Computed values

r2SCAN+rVV10 gives the reaction NH3(g) + CH3* → NH2* + CH4(g) (exchange with a surface group; the molecule's H atom bonds to the surface group's C atom, and the rest of the molecule stays on the surface) at a surface Ga atom on otherwise clean GaN(10-10) at ε$_∥$ = +1.5% (a neighbouring N bears H, 1.35 nm² cell) a ZPE correction to the activation barrier, relative to the adsorbed state of -0.16 eV, a zero-point vibrational energy (ZPVE) correction to the TS energy, relative to the separated reactants of -0.03 eV, a zero-point energy correction to the adsorption energy before reaction of 0.13 eV and a change in the reaction energy on including ZPE, for separated reactants going to separated products of 0.03 eV.
r2SCAN+rVV10 predicts that the reaction O-BCl2* + H2 → O-BHCl* + HCl (co-reactant's ligand exchange; following O-H* + BCl3 → O-BCl2* + HCl; the grafted B is bonded to one O of the surface) on α-cristobalite SiO2(101) with 4.9 single silanols per nm² (1.63 nm² cell) has a ZPE correction to the activation energy relative to the adsorbed state of 0.10 eV, a ZPE contribution to the barrier height measured from the separated reactants of 0.14 eV, a zero-point energy correction to the adsorption energy before reaction of 0.03 eV and a reaction zero-point energy change ΔZPE (infinitely separated reactants to infinitely separated products) of 0.12 eV.
r2SCAN+rVV10 gives the etch step (*Ge)2(*GeBr)GeBr + F(g) → (*Ge)2GeBrF + *GeBr• (F• breaking the Ge-Ge dimer bond) on Ge(100)(2×1)-Br, one Br atop each dimer atom (1.28 nm² cell) (remark: its electronic state is in doubt; the saddle covers only a later part of the step) a zero-point vibrational energy correction to the reaction barrier from the path's starting geometry of -0.01 eV and a ZPE correction to E$_{TS}$ (referenced to separated reactants) of 0.04 eV.
r2SCAN+rVV10 gives the ligand transfer F* + Hacac → acac* + HF, which hands acac to a top Zn atom (originally bonded to 5 F) on ZnF2(110) (1.65 nm² cell) a ZPE correction to the activation energy from the adsorbed state of -0.04 eV, a ZPE correction to E$_{TS}$ (referenced to separated reactants) of -0.03 eV and a zero-point correction to the adsorption energy before reaction of 0.01 eV.
r2SCAN+rVV10 gives the ligand transfer F* + Ga(CH3)3 → CH3* + GaF(CH3)2, which hands CH3 to a top Al atom (originally bonded to 4 F and 2 O) on amorphous AlOF model (1.39 nm² cell) (remark: one site of one small amorphous model; the starting site has a lower form) a ZPE correction to the activation energy from the adsorbed state of -0.01 eV, a ZPE correction to E$_{TS}$ (referenced to separated reactants) of 0.01 eV and a zero-point correction to the adsorption energy before reaction of 0.01 eV.
r2SCAN+rVV10 predicts that the etch step *Hf + *OH + HF(g) + NH3(g) → *Hf-F + H2O(g) + NH3(g) (HF turning OH into H2O, with NH3 as the proton's relay) on hydroxylated monoclinic HfO$_2$(001) surface bearing 7.6 bridging OH/nm² (1.06 nm² cell) (remark: the saddle covers only a later part of the step) has a zero-point vibrational energy correction to the reaction barrier from the path's starting geometry of -0.10 eV and a ZPE correction to E$_{TS}$ (referenced to separated reactants) of 0.13 eV.
r2SCAN+rVV10 predicts that the ligand transfer O* + COF2 → O-COF* + F*, which hands F to a top Sn atom (originally bonded to 5 O) on bare rutile SnO2(110) (1.29 nm² cell) (remark: sensitive to the slab's thickness; the saddle covers only a later part of the step) has a ZPE correction to the activation energy from the adsorbed state of -0.04 eV and a ZPE correction to E$_{TS}$ (referenced to separated reactants) of 0.03 eV.
r2SCAN+rVV10 gives the reaction NH3(g) + C2H5* → NH2* + C2H6(g) (exchange with a surface group; the molecule's H atom bonds to the surface group's C atom, and the rest of the molecule stays on the surface) at a surface In atom on otherwise clean InN(10-10) surface (a neighbouring N bears H, 1.61 nm² cell) a ZPE correction to the activation barrier, relative to the adsorbed state of -0.14 eV, a zero-point vibrational energy (ZPVE) correction to the TS energy, relative to the separated reactants of -0.04 eV, a zero-point energy correction to the adsorption energy before reaction of 0.10 eV and a change in the reaction energy on including ZPE, for separated reactants going to separated products of 0.05 eV.
r2SCAN+rVV10 predicts that the etch step H(g) → H (on the site's neighbour Si), with the surface's Si-Si parted (the first reaction of H• near the Ge-Si back bond of (*Ge)(*Si)(*SiCl)GeCl) on chlorine-passivated Si$_{0.5}$Ge$_{0.5}$(100)-2×1 surface with a single Cl bonded to every dimer atom (near the site: one Si that starts bonded to Si at 2.35, Si at 2.37, Si at 2.38 and Ge at 2.41 Å, 1.22 nm² cell) (remark: one random arrangement of the alloy; the saddle may be that of another motion) has a zero-point energy correction to the barrier relative to the adsorbed reactant of 0.01 eV and a zero-point vibrational energy (ZPVE) contribution to the transition state energy relative to isolated reactants of 0.04 eV.
r2SCAN+rVV10 predicts that the etch step *OH + *OH → *O + H2O(g) (H2O forming from OH and a neighbouring OH; once the site has reacted with 2 HF) on bare m-ZrO$_2$(-111) surface (1.33 nm² cell) (remark: the initial surface may have a lower form) has a ΔE$_{ZPE}$ for the activation barrier of -0.12 eV and a ZPVE correction to the reaction energy to the isolated products of -0.11 eV.
r2SCAN+rVV10 gives the ligand transfer F* + HCOOH → HCOO* + HF, which hands HCOO to a top La atom (originally bonded to 9 F) on LaF$_3$(0001) facet (1.33 nm² cell) (remark: the saddle may be that of another motion) a ZPE correction to the activation energy from the adsorbed state of -0.05 eV and a ZPE correction to E$_{TS}$ (referenced to separated reactants) of 0.00 eV.
r2SCAN+rVV10 gives the ligand transfer F* + Zn(C2H5)2 → C2H5* + ZnF(C2H5), which hands C2H5 to a top Al atom (originally bonded to 3 O and 3 F) on fluorinated α-Al2O3(0001), with 15.3 F per nm² (1.37 nm² cell) a ZPE correction to the activation energy from the adsorbed state of -0.05 eV, a ZPE correction to E$_{TS}$ (referenced to separated reactants) of -0.04 eV, a zero-point correction to the adsorption energy before reaction of 0 eV and a zero-point correction to ΔE$_r$, non-interacting reactants to non-interacting products of -0.01 eV.
r2SCAN+rVV10 gives the reaction GeCl4(g) → GeCl3* + Cl* (dissociative adsorption) at two top atoms that face each other across a trough (bare Si and bare Si) on Si(110) with H termination away from the reaction site (1.25 nm² cell) a ZPE correction to the activation barrier, relative to the adsorbed state of -0.02 eV, a zero-point vibrational energy (ZPVE) correction to the TS energy, relative to the separated reactants of -0.01 eV, a zero-point energy correction to the adsorption energy before reaction of 0.01 eV and a zero-point vibrational contribution to the energy of reaction, with the separated reactants as the zero of energy and the product as the final state of 0.04 eV.
r2SCAN+rVV10 gives the reaction H2S → SH* + H* (dissociative adsorption) on bare TiN(100) facet (1.16 nm² cell) (remark: its electronic state is in doubt) a ZPE correction to the activation barrier, relative to the adsorbed state of -0.08 eV, a zero-point vibrational energy (ZPVE) correction to the TS energy, relative to the separated reactants of -0.03 eV, a zero-point energy correction to the adsorption energy before reaction of 0.06 eV and a zero-point vibrational contribution to the energy of reaction, with the separated reactants as the zero of energy and the product as the final state of 0.10 eV.
r2SCAN+rVV10 predicts that the reaction BH3 → BH2* + H* (dissociative adsorption) on clean Co(0001) (0.84 nm² cell) has a ZPE correction to the activation barrier, relative to the adsorbed state of -0.09 eV, a zero-point vibrational energy (ZPVE) correction to the TS energy, relative to the separated reactants of -0.04 eV, a zero-point energy correction to the adsorption energy before reaction of 0.06 eV and a zero-point vibrational contribution to the energy of reaction, with the separated reactants as the zero of energy and the product as the final state of -0.01 eV.
r2SCAN+rVV10 gives the reaction PH3(g) → PH2* + H* (dissociative adsorption) at the two atoms of one dimer (bare As and bare As) on clean AlAs(001) c(4×4)β (the dimer is the middle one of its block, 1.28 nm² cell) a ZPE correction to the activation energy relative to the adsorbed state of -0.10 eV, a ZPE contribution to the barrier height measured from the separated reactants of -0.06 eV and a zero-point energy correction to the adsorption energy before reaction of 0.04 eV.
r2SCAN+rVV10 gives the reaction O-H* + SiH3(NiPr2) → O-SiH3* + HNiPr2 (first ligand exchange) on GaAs(110) surface terminated by one OH per top-layer Ga and one H per top-layer As (1.35 nm² cell) a ZPE correction to the activation barrier, relative to the adsorbed state of -0.09 eV, a zero-point vibrational energy (ZPVE) correction to the TS energy, relative to the separated reactants of -0.06 eV, a zero-point energy correction to the adsorption energy before reaction of 0.03 eV and a change in the reaction energy on including ZPE, for separated reactants going to separated products of 0.04 eV.
r2SCAN+rVV10 gives the etch step (*N)3SiF + H(g) → (*N)2SiHF + *N• (H• breaking the Si-N back bond, from the Si side) on non-crystalline Si$_3$N$_4$ with areal densities of 4.3 fluorine atoms/nm² and 4.3 NH groups/nm² (at a site with one Si that starts bonded to F at 1.58, N at 1.73, N at 1.77 and N at 1.80 Å, whose 1.80 Å bond breaks, 1.16 nm² cell) (remark: one patch of a glass that a learned potential made; one site of one small amorphous model; the surface is metastable, as it has a lower form) a zero-point energy correction to the barrier relative to the adsorbed reactant of 0.03 eV, a zero-point vibrational energy (ZPVE) contribution to the transition state energy relative to isolated reactants of 0.14 eV and a ZPE correction to the reactant adsorption energy of 0.1 eV.
r2SCAN+rVV10 gives the reaction C2H5* + H* → C2H6(g) (recombinative desorption) at two top atoms that face each other across a trough (In-C2H5 and Sb-H) on otherwise clean InSb(110) surface (1.80 nm² cell) a zero-point vibrational energy correction to the barrier height of -0.05 eV and a zero-point correction to ΔE$_{rxn}$, to the separated products of 0.11 eV.
r2SCAN+rVV10 gives the ligand transfer F* + Ti(NMe2)4 → NMe2* + TiF(NMe2)3, which hands NMe2 to a top Li atom (originally bonded to 5 F) on LiF(100) facet (1.18 nm² cell) (remark: crowded by its periodic images; the saddle may be that of another motion) a ZPE correction to the activation energy from the adsorbed state of -0.02 eV and a ZPE correction to E$_{TS}$ (referenced to separated reactants) of -0.03 eV.
r2SCAN+rVV10 gives the reaction SiH2Cl2(g) → SiHCl2* + H* (dissociative adsorption) at the two atoms of one dimer (bare Si and bare Si) on otherwise H-covered 3C-SiC(001)-2×1 (1.52 nm² cell) a ZPE correction to the activation barrier, relative to the adsorbed state of -0.01 eV, a zero-point vibrational energy (ZPVE) correction to the TS energy, relative to the separated reactants of 0.01 eV, a zero-point energy correction to the adsorption energy before reaction of 0.02 eV and a zero-point vibrational contribution to the energy of reaction, with the separated reactants as the zero of energy and the product as the final state of 0.07 eV.
r2SCAN+rVV10 gives the ligand transfer F* + BCl3 → Cl* + BFCl2, which hands Cl to a top Sn atom (originally bonded to 6 F; already with 2 Cl in place of as many F) on SnF$_4$(001) facet (1.65 nm² cell) a ZPE correction to the activation energy from the adsorbed state of 0.01 eV, a ZPE correction to E$_{TS}$ (referenced to separated reactants) of 0.03 eV and a zero-point correction to the adsorption energy before reaction of 0.01 eV.
r2SCAN+rVV10 predicts that the reaction OH* + tBuOH → OtBu* + H2O (surface group's replacement) on hydroxylated β-Ga2O3(010), with 5.8 terminal OH and 5.8 bridging OH per nm² (1.37 nm² cell) has a ZPE correction to the activation barrier, relative to the adsorbed state of -0.09 eV, a zero-point vibrational energy (ZPVE) correction to the TS energy, relative to the separated reactants of -0.08 eV, a zero-point energy correction to the adsorption energy before reaction of 0.01 eV and a change in the reaction energy on including ZPE, for separated reactants going to separated products of -0.11 eV.
r2SCAN+rVV10 predicts that the ligand transfer F* + SiCl4 → Cl* + SiFCl3, which hands Cl to a top In atom (originally bonded to 6 F; already with 1 Cl in place of as many F) on InF$_3$(01-12) facet (1.17 nm² cell) has a ZPE correction to the activation energy from the adsorbed state of 0.00 eV, a ZPE correction to E$_{TS}$ (referenced to separated reactants) of 0.01 eV and a zero-point correction to the adsorption energy before reaction of 0.02 eV.